r2SCAN meta-GGA predicts that Ga₂Ni₆Nd₃ [Im-3m] has a DOS at the Fermi level of 0.73 per eV per atom. r2SCAN meta-GGA predicts that Pu₂AcK₃O₉ [P3m1] has an enthalpy of formation of -2.67 eV/atom. r²SCAN+U gives V₆O₇F₅ [Pm] a calculated electronic band gap of 0.00 eV. r²SCAN+rVV10 predicts that Ba₄Se₃S [Pmmm] has an occupation n_5p per Ba atom of 6.0, an occupied Ba 5p band centre relative to the VBM of -11.85 eV, an occupation n_4p per Se atom of 5.5, an occupied Se 4p band centre relative to the VBM of -0.81 eV, an occupation n_3p per S atom of 5.5 and an occupied S 3p band centre relative to the VBM of -0.91 eV. r2SCAN meta-GGA gives Au₄Pd [C2/m] a CIE L* of 81, a redness (a*) of 0.00, a b* (CIELAB color) of 5 and a CIELAB chroma of 5. r2SCAN meta-GGA gives Ac₂H₂TeSe [P-3m1] a hole effective mass mh* in the (001) plane of 1.7 m_0 and a mh* along c of 22 m_0. r2SCAN meta-GGA gives Sn₂Pd₄MgLi [R-3m] a nearest-neighbour bond length d(Pd–Sn) of 2.73 Å, a nearest-neighbour bond length d(Mg–Pd) of 2.74 Å and a nearest-neighbour bond length d(Li–Pd) of 2.77 Å. r²SCAN+rVV10 predicts that NaPdCl4 [P21/c] has a density-of-states mass md* for holes of 12 m_0, a 300 K effective density of valence-band states NV of 1.1e+21 cm^-3 and an energy separation to the next valence band of the same spin of 0.00 eV.